DFT results

crystal & space group & system & functional & remark & result \\
\hline
bare α-quartz SiO2(0001), closed by siloxane bridges & - & reaction SiMe3(NMe2) → SiMe3* + NMe2* (dissociative adsorption), A = 1.44 nm² per surface cell & HSE06-D3(BJ)//r2SCAN+rVV10 & not checked against measurements & reactant adsorption energy (negative if bound) -0.60 eV \\
Ru(0001), with a quarter layer of O in hcp hollows (2×2) & - & Cl atom (in Cl4Si2; bonded to Si, and to Ru of the surface; Cl-Si 2.21 Å, Cl-surface Ru 2.53 Å) of reacted Si2Cl6 (split into Cl4Si2 (on O and Ru) and 2 × Cl (on Ru)), coverage 0.99 per nm² & r2SCAN on r2SCAN+rVV10 geometries & other products may be lower & ground-state partial charge on Cl from Bader analysis -0.64 e; final-state partial charge on Cl from Bader analysis, including the charge of the core hole -0.06 e; Bader electrons gained by the adsorbate upon core-hole creation (overestimates the charge transfer) 0.70 \\
InGaZnO$_{4}$ (amorphous, low density, 5.53 g/cm³) & - & In atom (bonded to 5 O; 3.53 Å from the defect) at interstitial H (charge -1; as a hydroxyl; nearest metals In at 2.6 Å, Ga at 2.6 Å, Ga at 3.1 Å, In at 3.3 Å and Ga at 3.4 Å) & LAK on r2SCAN geometries & such values missed their lab check, which had only other elements; a learned potential made the glass; metals trap two of the electrons, and in HSE06 such forms are almost never as stable as charge +1 & ¹¹⁵In quadrupolar coupling constant C_Q 230 MHz \\
monoclinic HfO2 & P21/c & S on O's site, in its lowest form at each charge & DFT (r2SCAN) & not checked against measurements & defect relaxation volume for q = 0 3.3 Å^3; rate of change of formation energy with (001) in-plane biaxial tensile strain at charge 0 -278 meV/%; ∂E$_{form}$/∂ε for [100] uniaxial loading with free lateral relaxation, tensile strain positive, charge 0 -9 meV/% \\
adsorbate-free Mo(110) & - & C atom (bonded to H, 2 C and Mo; one of 6 alike) of intact adsorbed Mo(C6H6)2, areal coverage of 0.89 per square nanometer & r2SCAN on r2SCAN+rVV10 geometries & partly dissociated, with a bond stretched by over 18%; at best metastable, as a reacted form is lower & ground-state partial charge on C from Bader analysis -0.15 e; final-state partial charge on C from Bader analysis, including the charge of the core hole -1.28 e; Bader electrons gained by the adsorbate upon core-hole creation (overestimates the charge transfer) 0.93; range of initial-state C 1s core-level shifts among like atoms (max − min) 0.32 eV \\
Nb & Im-3m & Pt on Nb's site next to a vacancy of Nb, in the lowest form on its migration path & RPBE & the same calculation in PBEsol missed its lab check & V$_{rel}$ -11.7 Å^3 \\